DFT results

gas-phase bond fission of AlCl(SH) yielding Al(SH) + Cl | CCSD(T)//ωB97X-D3(BJ) (remark: not checked against measurements) | BDE at 0 K: 3.26 eV
gas-phase dissociation GeMe3(OCH2CF3) → GeMe3 + OCH2CF3 | ωB97M-V//ωB97X-D3(BJ) (remark: not checked against measurements) | BDE at 0 K: 4.17 eV
gas-phase dissociation BH2(OSiMe3) → BH2 + OSiMe3 | CCSD(T)//ωB97X-D3(BJ) (remark: not checked against measurements) | BDE at 0 K: 6.59 eV
gas-phase dissociation Hf(iPr)Cl3 → HfCl3 + iPr | r2SCAN-D4//ωB97X-D3(BJ) (remark: not checked against measurements) | BDE at 0 K: 2.81 eV
gas-phase bond fission of BiF$_4$ yielding BiF$_3$ + F | r2SCAN-D4//ωB97X-D3(BJ) (remark: not checked against measurements) | BDE at 0 K: 1.27 eV
gas-phase dissociation PhCOOH → Ph + HOCO, parent molecule: benzoic acid | ωB97M-V//ωB97X-D3(BJ) (remark: not checked against measurements) | BDE at 0 K: 4.67 eV
symmetric cleavage of the isolated [NbCl$_5$]2 dimer into two neutral NbCl$_5$ units | B2GP-PLYP-D3(BJ)//ωB97X-D3(BJ) (remark: not checked against measurements) | BDE at 0 K: 0.86 eV
the gas-phase dissociation SnMe(OH) → Sn(OH) + CH3 | r2SCAN-D4//ωB97X-D3(BJ) (remark: not checked against measurements) | BDE at 0 K: 2.27 eV
gas-phase dissociation SnH3Ph → SnH3 + Ph | B2GP-PLYP-D3(BJ)//ωB97X-D3(BJ) (remark: not checked against measurements) | BDE at 0 K: 3.39 eV
gas-phase dissociation SiBr(OMe)2 → Si(OMe)2 + Br | B2GP-PLYP-D3(BJ)//ωB97X-D3(BJ) (remark: not checked against measurements) | BDE at 0 K: 2.06 eV
gas-phase dissociation Mo(NtBu)2(NH2)2 → Mo(NtBu)2(NH2) + NH2 | ωB97M-V//ωB97X-D3(BJ) (remark: not checked against measurements) | BDE at 0 K: 3.55 eV
gas-phase dissociation GaMe2F → GaMeF + CH3 | r2SCAN-D4//ωB97X-D3(BJ) (remark: not checked against measurements) | BDE at 0 K: 2.95 eV